Computed values

We ran PET-OMat-S (machine-learned potential) on Ti2Ga5(100) surface (space group P4/mbm) (9.0 Å film) and found that its specific surface energy is 1.38 J/m².
When WRu2Zn(110) surface (space group Fm-3m) (6.4 Å film) is calculated with PBEsol, the specific surface energy is 2.78 J/m².
We ran r²SCAN+rVV10 on calcium on the tin site (Ca_Sn) in rutile SnO2 (space group P4_2/mnm) (1 in 8) and found that its calculated max. energy gap near E_F is 1.948 eV and its calculated gap between the highest occupied and lowest unoccupied levels is 0.000 eV. Measurements on undoped SnO2 (rutile, P42/mnm) find a band gap of 3.59 eV.
When Li2TlI2Cl (space group I-42m) is calculated with MACE-MPA-0 (machine-learned potential), the heat of formation is -1.28 eV atom⁻¹.
When SrAgBi(11-20) surface (space group R-3m) (7.5 Å film) is calculated with HSE06, the calculated band gap is 0.00 eV.
We ran HSEsol on a (101) slab of CrAl4 (about 12 Å thick ({215} on the underlying tetragonal axes), with Ga for the outermost Al) and found that its calculated band gap is 0.00 eV.
When TaFeRhZn (space group F-43m) is calculated with vdW-DF (remark: doubtful: it includes the strain energy of another functional's geometry), the heat of formation is -0.29 eV atom⁻¹.
We ran r2SCAN on Hf2S (space group P-3m1) and found that its V/N is 19.3 Å³/atom.
We ran r²SCAN+D3(BJ)-ATM+SOC on a neutral sulfur-on-hafnium antisite defect (S_Hf) (site 2 of 4) in Hf4ZrS9Se (space group P3m1) (45-atom cell, from the pure elements) (remark: doubtful: it includes the strain energy of another functional's geometry) and found that its ΔE_f is 6.15 eV.
We ran rSCAN on CoRhNi4Si6 (space group I4/mmm) and found that its calculated band gap is 0.00 eV.
We ran PET-OMat-S (machine-learned potential) on CaLa3Pt2 (space group Pmc21) and found that its heat of formation is -0.80 eV atom⁻¹.
We ran rVV10+SOC on a two-dimensional structure of NpI3 (space group Cmcm) (1 layer) and found that its ionisation energy is 4.89 eV.
We ran PBEsol on the (101) surface of U2O2Te (space group I4/mmm) (7.4 Å film) and found that its largest atomic spin magnetic moment is 2.088 Bohr magnetons.
When ZnTiF6 (space group Fm-3m) is calculated with r2SCAN, the cell length a is 7.766 Å.
We ran HSE06+D3 on a sheet of Bi3SbS2Te4 (space group Pm) (1 layer) (remark: doubtful) and found that its electron affinity (EA) is 4.38 eV.
When a two-dimensional structure of Mo2SSe2Te (space group C2/m) (1 layer) is calculated with r²SCAN+D3(BJ), the calculated band gap is 1.52 eV.
We ran HSE06 on BaSrO2 (space group P4/mmm) and found that its Voigt–Reuss–Hill shear modulus is 45.76 GPa, its VRH Young's modulus is 115.8 GPa, its C11 is 142.6 GPa, its C12 is 53.42 GPa, its C13 is 50.77 GPa and its C33 is 146.7 GPa.
We ran HSE06 on the neutral strontium vacancy (V_Sr) in Sr2MgIr3Sb4 (space group P-4m2) (30-atom cell) and found that its density of states N(E) averaged over approximately E_F ± 0.4 eV is 0.445 states/eV per atom.
When TaTiV3W (space group R3m) is calculated with r2SCAN, the density of states N(E) averaged over approximately E_F ± 0.4 eV is 1.294 states/eV per atom and the E_mix (ref. Ta2V3W and Ti2V3W, both R-3m) is 2.442 meV per atom.
When Ta3Mn (space group P4/mmm) is calculated with r2SCAN, the cell length a is 3.125 Å, the lattice parameter c is 6.618 Å, the D_calc is 15.36 g cm⁻³, the average nearest-neighbor distance ⟨d_NN⟩ is 2.717 Å and the smallest interatomic separation is 2.671 Å.
We ran r2SCAN on the (100) surface of SrCu2As2 (space group P4/nmm) (10.6 Å film) and found that its specific surface energy is 0.78 J/m².
When a two-dimensional structure of TaWO4 (space group Cm) (1 layer) is calculated with HISS, the calculated band gap is 0.00 eV.
When Rb2PdH4 (space group I4/mmm) is calculated with HISS, the incompressibility is 14 GPa.
We ran r2SCAN on Al5PNAsSb2 (space group Cm) and found that its P–neighbour distance averaged over the 4 closest atoms is 2.410 Å and its N–neighbour distance averaged over the 4 closest atoms is 2.051 Å.